{"formula": "rhombohedral AgCu8Se6", "sg": "R-3, rhombohedral", "case": "sulfur dopant on a selenium site (SSe), 1 in every 12 substituted", "xc": "MACE-MPA-0 (machine-learned potential)", "remark": "doubtful: the cells may differ in a second way, such as a distortion that only some of them made, so their differences needn't come from the stated change", "substitution energy [eV]": -0.02}